formula, symmetry, case, method, remark, result
Pd3In, Pm-3m, "Pt substituting for In, 25% Pt", HSE06 hybrid DFT, -, average DOS within approximately ±0.4 eV of the Fermi level 0.588 states/eV per atom
ordered K0.5Na0.5HgBr3, "R-3, no. 148", -, r2SCAN meta-GGA, -, unit cell dimension a 7.163 Å; lattice constant c 23.92 Å; ρ_calc 4.418 g cm⁻³; ⟨dNN⟩ 2.876 Å; min. internuclear distance 2.810 Å
ordered Ba2Cu2Te0.5S0.5Se2, "P-1, no. 2", -, DFT (PBEsol), doubtful: it relaxed to a cell whose proportions differ from the given one's by over 8%, volume per atom 24.9 Å^3/atom
Nb3WSi2C6, P3m1, "neutral C vacancy (site 1 of 6), 36-atom cell, from the pure elements", r2SCAN meta-GGA, -, ΔEf 1.83 eV